{"compound": "MnSb3(PO4)4", "space_group": "Pm, no. 6", "method": "r²SCAN+U", "density of states at the Fermi level [per eV per atom]": 0.15}
{"compound": "ScNi12B6 (scandium nickel boride)", "space_group": "R-3m, no. 166", "method": "r2SCAN", "density of states at the Fermi level [per eV per atom]": 0.48}
{"compound": "Sr2Rh3IrGa4", "space_group": "P-4m2", "method": "r2SCAN", "density of states at the Fermi level [per eV per atom]": 0.38}
{"compound": "Zr2V4Al3N3", "space_group": "C2/c", "method": "r2SCAN", "density of states at the Fermi level [per eV per atom]": 0.51}
{"compound": "ScMnB4 (scandium manganese boride)", "space_group": "Pbam, no. 55", "method": "r2SCAN", "density of states at the Fermi level [per eV per atom]": 0.25}
{"compound": "ZrTiSi2 (zirconium titanium silicide)", "space_group": "P21/m, no. 11", "method": "r2SCAN", "density of states at the Fermi level [per eV per atom]": 0.24}
{"compound": "Sr2IrSn8 intermetallic", "space_group": "P4/mmm, no. 123", "method": "r2SCAN", "density of states at the Fermi level [per eV per atom]": 0.24}
{"compound": "Cu2MnTe3", "space_group": "P21/m", "method": "r²SCAN+rVV10", "density of states at the Fermi level [per eV per atom]": 0.37}
{"compound": "TiFeCuSn intermetallic", "space_group": "F-43m, no. 216", "method": "r2SCAN", "density of states at the Fermi level [per eV per atom]": 0.39}
{"compound": "Nb2VS6 (niobium vanadium sulfide)", "space_group": "C2/m, no. 12", "method": "r²SCAN+rVV10", "density of states at the Fermi level [per eV per atom]": 0.37}
{"compound": "Mg4Zn2In5 intermetallic", "space_group": "P2/m, no. 10", "method": "r2SCAN", "density of states at the Fermi level [per eV per atom]": 0.35}
{"compound": "Nb2Pd8Pt", "space_group": "C2/m", "method": "r2SCAN", "density of states at the Fermi level [per eV per atom]": 0.64}
{"compound": "Zn3Sb2 (zinc antimonide)", "space_group": "P-421m, no. 113", "method": "r2SCAN", "density of states at the Fermi level [per eV per atom]": 0.048}
{"compound": "La2RuInC (lanthanum ruthenium indium carbide)", "space_group": "P4/mmm, no. 123", "method": "r2SCAN", "density of states at the Fermi level [per eV per atom]": 0.49}
{"compound": "Ba6Zn5In", "space_group": "Cmmm", "method": "r2SCAN", "density of states at the Fermi level [per eV per atom]": 0.67}
{"compound": "BaSrGa2Ge2 (barium strontium gallium germanide)", "space_group": "P63/mmc, no. 194", "method": "r2SCAN", "density of states at the Fermi level [per eV per atom]": 0.47}
{"compound": "Y12MgFe6 intermetallic", "space_group": "Im-3, no. 204", "method": "r2SCAN", "density of states at the Fermi level [per eV per atom]": 0.94}
{"compound": "Zr8Pd3Au intermetallic", "space_group": "P4/mmm, no. 123", "method": "r2SCAN", "density of states at the Fermi level [per eV per atom]": 0.58}
{"compound": "YMgIr intermetallic", "space_group": "Pnma, no. 62", "method": "r2SCAN", "density of states at the Fermi level [per eV per atom]": 0.42}
{"compound": "Ta5Ru6Sb", "space_group": "Immm", "method": "r2SCAN", "density of states at the Fermi level [per eV per atom]": 0.61}
{"compound": "Ti6TaIn intermetallic", "space_group": "R-3m, no. 166", "method": "r2SCAN", "density of states at the Fermi level [per eV per atom]": 1.00}
{"compound": "Ni2IrPt2 intermetallic", "space_group": "R-3m, no. 166", "method": "r2SCAN", "density of states at the Fermi level [per eV per atom]": 1.29}
{"compound": "Ni2Ir intermetallic", "space_group": "C2/m, no. 12", "method": "r2SCAN", "density of states at the Fermi level [per eV per atom]": 1.10}
{"compound": "NiCu3 intermetallic", "space_group": "R-3m, no. 166", "method": "r2SCAN", "density of states at the Fermi level [per eV per atom]": 0.47}
{"compound": "MgZr3As4 (magnesium zirconium arsenide)", "space_group": "Cmmm, no. 65", "method": "r2SCAN", "density of states at the Fermi level [per eV per atom]": 0.40}
{"compound": "Ba2Pd4Bi3As (barium palladium bismuth arsenide)", "space_group": "P-4m2, no. 115", "method": "r²SCAN+rVV10", "density of states at the Fermi level [per eV per atom]": 0.54}
{"compound": "Ca3Ga2Si2 (calcium gallium silicide)", "space_group": "Immm, no. 71", "method": "r2SCAN", "density of states at the Fermi level [per eV per atom]": 0.24}
{"compound": "CoRh5Ga6 intermetallic", "space_group": "Immm, no. 71", "method": "r2SCAN", "density of states at the Fermi level [per eV per atom]": 0.34}
{"compound": "Cu4AuZn5 intermetallic", "space_group": "P4/mmm, no. 123", "method": "r2SCAN", "density of states at the Fermi level [per eV per atom]": 0.24}
{"compound": "La6Pt5", "space_group": "C2/m", "method": "r2SCAN", "density of states at the Fermi level [per eV per atom]": 0.76}
{"compound": "Mg3VIr4", "space_group": "P4/mmm", "method": "r2SCAN", "density of states at the Fermi level [per eV per atom]": 0.54}
{"compound": "Na3U2HfN6", "space_group": "C2/m", "method": "r2SCAN", "density of states at the Fermi level [per eV per atom]": 0.12}